{"compound": "TiTaNbN3", "space_group": "Pmm2", "system": "neutral Ta-on-Ti antisite, vs. pure elements, 24 atoms/cell", "method": "LDA", "remark": "doubtful: it includes the strain energy of another functional's geometry", "ΔE_f [eV]": 0.40}
{"compound": "In4Te2SeS", "space_group": "Pm", "method": "PBE+D3(BJ)", "mean separation ⟨d⟩ between selenium and its 3 closest neighbors [Å]": 2.670, "mean separation ⟨d⟩ between tellurium and its 3 closest neighbors [Å]": 2.838}
{"compound": "ordered Zr0.5Ti0.5Si", "space_group": "P21/m", "method": "PBEsol", "a-axis lattice constant [Å]": 5.140, "lattice parameter b [Å]": 3.696, "lattice parameter c [Å]": 6.737, "crystal density [g/cm3]": 5.069, "mean NN distance [Å]": 2.529, "angle between the a and c axes of the conventional cell [degrees]": 91.25}
{"compound": "TaMo5", "space_group": "Cmmm", "system": "Pb atom occupying a Mo lattice site (next to 4 Mo and 4 Ta), 10% Pb-doped", "method": "PBE", "mean density of states in a window of roughly ±0.4 eV centred on E_F [states/eV per atom]": 0.651}
{"compound": "ScGaO3", "space_group": "Cm", "system": "Hg atom occupying a Sc lattice site (6-fold site), site fraction 1/6", "method": "r²SCAN", "net spin magnetisation per cell [μB]": 1, "maximum spin magnetic moment on a single atom [μB]": 0.192}
{"compound": "Cr5P4I4", "space_group": "P3m1", "system": "Te substituting for I (3-fold site), 1 in 8", "method": "LDA", "mean density of states in a window of roughly ±0.4 eV centred on E_F [states/eV per atom]": 0.366, "spin polarization near the Fermi level [%]": 38.38, "net spin magnetisation per cell [μB]": 24.81, "maximum spin magnetic moment on a single atom [μB]": 3.014}
{"compound": "BaSr2O3", "space_group": "P-3m1", "method": "PBEsol", "a-axis lattice constant [Å]": 3.715, "lattice parameter c [Å]": 9.144, "crystal density [g/cm3]": 5.478, "mean NN distance [Å]": 2.612, "smallest interatomic separation [Å]": 2.593}
{"compound": "NiAl5", "space_group": "C2/m", "method": "MEAM (force field)", "mean atomic volume [Å³/atom]": 14.9}
{"compound": "CaCH2O3Cl", "space_group": "C2/m", "system": "La substituting for Ca, 1 in 4", "method": "vdW-DF-cx", "net spin magnetisation per cell [μB]": 1, "maximum spin magnetic moment on a single atom [μB]": 0.212}
{"compound": "NaBiCl4", "space_group": "C2/m", "system": "ultrathin sheet, 2-layer", "method": "PET-OMAD-S+D3(BJ) (machine-learned potential)", "cleavage energy E_cl [J/m2]": 0.27}
{"compound": "LaLuRh6B4", "space_group": "P6/mmm", "method": "LAK", "remark": "doubtful: it includes the strain energy of another functional's geometry", "E_form [eV atom⁻¹]": -0.66}
{"compound": "Ti2NbVO8", "space_group": "C222", "method": "PET-OMat-S (machine-learned potential)", "bulk modulus B [GPa]": 170}
{"compound": "ordered Ge0.875Si0.125(001) surface", "space_group": "C2/m", "system": "8.0 Å layer with hydrogen surface passivation", "method": "HSE06@PBE", "theoretical minimum direct band gap [eV]": 1.780}
{"compound": "Mg2SO(110) surface", "space_group": "P4/mmm", "system": "t_film = 19.4 Å", "method": "PBE", "IP [eV]": 5.54}
{"compound": "AgAl3", "space_group": "P4/mmm", "system": "at a (001) biaxial strain of -1%", "method": "WC", "mean density of states in a window of roughly ±0.4 eV centred on E_F [states/eV per atom]": 0.344}
{"compound": "Ga4Sb2AsP", "space_group": "P-42m", "method": "r²SCAN", "theoretical E_gap [eV]": 0.37}
{"compound": "BiSbSe2I2", "space_group": "Pmc21", "system": "ultrathin sheet, 1-layer-thick film", "method": "PBE+D3(BJ)", "IP [eV]": 5.97}
{"compound": "InGa6As2Sb5", "space_group": "R3m", "method": "BLYP", "mean density of states in a window of roughly ±0.4 eV centred on E_F [states/eV per atom]": 0.046}
{"compound": "Sn3GeSi2N8", "space_group": "Pm", "system": "neutral Si vacancy defect (site 1 of 2), cell size N_atoms = 28", "method": "PBEsol", "remark": "doubtful: the moment doesn't fit the electron count, so bands are partly filled on this k-mesh", "net spin magnetisation per cell [μB]": 3.502, "maximum spin magnetic moment on a single atom [μB]": 0.749}
{"compound": "WRuO4", "system": "film, in (100) orientation,, ~10 Å slab cut parallel to {110} of the tetragonal parent structure, with Se occupying the outermost O sites", "method": "r²SCAN+rVV10", "magnetic moment per atom [μB/atom]": 0.14}
{"compound": "Li3N(10-10) surface", "space_group": "P6/mmm", "system": "t_film = 12.5 Å", "method": "PET-OMat-S (machine-learned potential)", "E_surf [J/m2]": 0.50}
{"compound": "GeSiCSn", "space_group": "P3m1", "system": "neutral Si-on-Ge antisite, cell size N_atoms = 36", "method": "PBE", "mean radial displacement of the defect's first coordination shell (positive outward) [Å]": -0.033, "maximum host-atom displacement Δr_max [Å]": 0.034}
{"compound": "SrLa2S2Se2", "space_group": "Cc", "method": "SevenNet-0 (machine-learned potential)", "bulk modulus B [GPa]": 55}
{"compound": "Ni7Ag", "space_group": "Fm-3m", "system": "neutral Ni vacancy (next to 2 Ag and 10 Ni), 32-atom cell, Ni-rich", "method": "PBEsol", "ΔE_f [eV]": 1.36}